We ran HSE06 on ordered Ga₀.₈Al₀.₂P (Imm2) and found that its calculated largest E_g near the Fermi energy is 2.358 eV and its calculated occupied-unoccupied gap is 2.358 eV. We ran GGA-PBE on Sb substituting for Te (site 3 of 4) in Zn5HgSe2Te4 (P3m1) (8.33% Sb) and found that its a-axis lattice constant is 4.277 angstrom, its lattice constant c is 21.46 angstrom, its mean dopant-site bond length (CN = 4) is 2.612 angstrom and its atomic volume change ΔΩ/Ω_0 is -0.648 %. When HfRb₂I₂Cl₄ (I4/mmm) is calculated with SevenNet-0 (machine-learned potential), the formation enthalpy is -1.8 eV atom⁻¹. We ran MACE-MPA-0 (machine-learned potential) on ordered Hf₀.₅Ti₀.₅Si₄C₅ (Cm) and found that its Hill shear modulus is 98.99 GPa, its Hill-averaged Young's modulus is 252.8 GPa, its highest Gamma-point phonon wavenumber of the calculated cell is 746.3 cm⁻¹ and its TiSi₄C₅–HfSi₄C₅ mixing energy (Imm2 endmembers as reference) is -3.148 meV/atom. When an ordered Sn₀.₅Ge₀.₅Te(010) slab (Cm) (6.4 Å film) is calculated with r²SCAN, the IP is 4.9 eV. When an In₃P₂Sb(100) slab (I4̄m2) (10.8 Å film) is calculated with LDA (remark: doubtful: it includes the strain energy of another functional's geometry), the E_surf is 0.6 J/m2. When a neutral K vacancy in KRbSn2O3 (R-3m) (28-atom cell) is calculated with LDA, the calculated largest E_g near the Fermi energy is 1.539 eV and the calculated occupied-unoccupied gap is 0.000 eV. When a Ca₂Si(111) slab (Fm3̄m) (16.6 Å film) is calculated with r²SCAN, the calculated smallest direct gap is 0.941 eV. Experimentally, bulk Ca2Si (Pnma) has a band gap of 0.9 eV (298 K, from conductivity slope or optical absorption edge, not stated which). When a HfO₂(001) slab (Pbca) (10.2 Å film) is calculated with GGA-PBEsol, the calculated smallest direct gap is 3.700 eV. In the lab, bulk HfO2 (phase not stated) shows a smallest direct gap of 5.9 eV. When nitrogen substituting for oxygen (NO) in cristobalite-type GeO₂ (P4₁2₁2) (1 in 16) is calculated with SevenNet-0 (machine-learned potential), the substitution energy is 4.6 eV. We ran GGA-PBEsol on a MnTaGe₄(100) slab (C2/m) (16.3 Å film) (remark: doubtful) and found that its WF is 4.6 eV. We ran PBE+D3(BJ) on scandium substituting for hafnium (ScHf) (next to 6 S) in ordered HfS₁.₅Se₀.₅ (P3m1) (under -1.5% of biaxial strain in the (0001) plane, 1 in 8) and found that its a-axis lattice constant is 3.578 angstrom, its lattice constant c is 11.58 angstrom, its mean dopant-site bond length (CN = 6) is 2.547 angstrom and its atomic volume change ΔΩ/Ω_0 is -1.330 %. We ran PBE+D3(BJ) on a neutral tellurium vacancy (VTe) (site 1 of 3) in ordered GaTe₀.₅Se₀.₅ (Cm) (36-atom cell, from the pure elements) and found that its ΔE_f is 2.1 eV. We ran GGA-PBE on an ordered Sn₀.₂Ge₀.₈Se₀.₂Te₀.₈(112̄0) slab (R3m) (4.2 Å film) and found that its IP is 4.5 eV. When ordered Hf₀.₇₅Zr₀.₂₅S₂ (P3̄m1) is calculated with GLLB-SC, the electron effective mass is 0.64 mₑ. When a polar orthorhombic ZrO₂(100) slab (5.3 Å film) is calculated with GGA-PBEsol (remark: doubtful: the cells may differ in a second way, such as a distortion that only some of them made, so their differences needn't come from the stated change), the E_surf is 1.3 J/m2. In the lab, ZrO2 (monoclinic, P21/c) shows a mean surface energy of 2.9 J/m² (surface enthalpy, hydrated surface, averaged over facets, calorimetry on nanoparticles). When a neutral nitrogen vacancy (VN) in Li₂PNO₂ (Cmc2₁) (48-atom cell) is calculated with GGA-PBEsol, the total magnetization of the cell is 1 μ_B and the max. atomic spin moment m_s is 0.077 μ_B. When a CoRuSi₄(110) slab (C2/m) (3.6 Å film) is calculated with r²SCAN, the WF is 4.7 eV. When a free-standing 2D crystal of ordered WS₁.₅Se₀.₅ (Pmc2₁) (1 layer) is calculated with optB88-vdW (remark: doubtful), the electron affinity χ is 4.1 eV. We ran GGA-PBEsol on MnP-type FeP (Pnma) (remark: not the ground state) and found that its net magnetic moment μ is 0.2 μB/atom. We ran BLYP on ordered Ba₀.₅Sr₀.₂₅Ca₀.₂₅TiO₃ (I4/mmm) (remark: doubtful: the cell and its end members may not have kept one structure) and found that its BaSrTi₂O₆–BaCaTi₂O₆ mixing energy (P4/mmm endmembers as reference) is 1.071 meV/atom. When a neutral Sb interstitial in Li3SbS3 (R-3) (28-atom cell) is calculated with GGA-PBEsol, the maximum change in position of a host atom is 2.650 angstrom. When a neutral C interstitial in SnSi5C6 (P3m1) (36-atom cell, from the pure elements) is calculated with SevenNet-l3i5 (machine-learned potential), the ΔE_f is 3.0 eV. When a NiPd(101̄0) slab (R3̄m) (3.8 Å film) is calculated with GGA-PBEsol, the density of states N(E) averaged over approximately E_F ± 0.2 eV is 1.770 states/eV per atom, the spin polarisation in the vicinity of the Fermi level is -69.01 % and the max. atomic spin moment m_s is 0.908 μ_B. We ran PBE+D3(BJ) on a free-standing 2D crystal of SO₆I₂ (C2/c) (1 layer) and found that its electron affinity χ is 5.3 eV. We ran HSE06@PBE on a ZrOS(001) slab (P2₁3) (5.6 Å film) and found that its IP is 6.0 eV. We ran r²SCAN on an ordered TiSi₀.₅Ge₀.₅(110) slab (P2/m) (4.5 Å film) and found that its density of states N(E) averaged over approximately E_F ± 0.2 eV is 0.664 states/eV per atom. When 3R-NbS₂ is calculated with r2SCAN+rVV10, the density of states N(E) averaged over approximately E_F ± 0.2 eV is 0.831 states/eV per atom and the avg. Fermi velocity v_F is 2.517 10⁵ m/s. When niobium substituting for molybdenum (NbMo) (site 3 of 4) in RuMo₇N₈ (P3̄m1) (4.76% Nb) is calculated with GGA-PBEsol, the density of states N(E) averaged over approximately E_F ± 0.4 eV is 0.484 states/eV per atom. When a neutral Li vacancy in Li6VCl8 (Fm-3m) (30-atom cell) is calculated with LDA, the total magnetization of the cell is 5 μ_B and the max. atomic spin moment m_s is 2.109 μ_B. We ran MACE-MPA-0 (machine-learned potential) on In2PSb (R-3m) and found that its formation enthalpy is 0.0 eV atom⁻¹. We ran GGA-PBE on Sb substituting for Si (site 4 of 5) in TiSiC2 (Cm) (10% Sb) (remark: doubtful: the moment doesn't fit the electron count, so bands are partly filled on this k-mesh) and found that its calculated largest E_g near the Fermi energy is 0.829 eV and its calculated occupied-unoccupied gap is 0.000 eV.